{"compound": "free-standing ZrO2 slab (parent phase: tetragonal P42/nmc, orientation: (110), cation layers: 6)", "system": "indexed in a 3.6 × 3.6 × 5.2 Å basis, double-sided replacement of oxygen with NH, 2 per side per 26 Å² cell", "method": "LDA on r²SCAN+rVV10 geometries", "remark": "not checked against measurements", "parent-crystal ΔE vs. bulk monoclinic (P21/c) [meV per cation]": 54.7}
{"compound": "free-standing HfO2 slab (parent phase: tetragonal P42/nmc, orientation: (100), cation layers: 8)", "system": "Miller indices referred to a 3.6 × 3.6 × 5.2 Å cell, clean surface", "method": "r²SCAN on r²SCAN+rVV10 geometries", "remark": "not checked against measurements", "parent-crystal ΔE vs. bulk monoclinic (P21/c) [meV per cation]": 147.5}
{"compound": "free-standing Hf0.5Zr0.5O2 slab (parent phase: tetragonal P42/nmc, orientation: (101), cation layers: 8)", "system": "alternating Hf/Zr planes, 2 F substituting for each of 4 O per 45 Å² per side, indexed to a 3.6 × 3.6 × 5.2 Å cell", "method": "r²SCAN+rVV10", "remark": "not checked against measurements", "parent-crystal ΔE vs. bulk monoclinic (P21/c) [meV per cation]": 94.9}